Computed values

bare, unpassivated (001) surface of the monoclinic polymorph of HfO$_2$, Cl atom (bonded to Mo) of intact adsorbed MoO2Cl2, θ = 0.95 nm⁻² by r2SCAN ΔSCF on r2SCAN+rVV10 geometries (remark: its lab check passed, but had no case like this; the surface is metastable, as it has a lower form; partly dissociated, with a bond stretched by over 18%; at best metastable, as a reacted form is lower; a bond of the surface opens) => Cl 2p3/2 BE (vs. E$_{vac}$ of the adsorbate-free surface, one-point calibration to experiment) 203.85 eV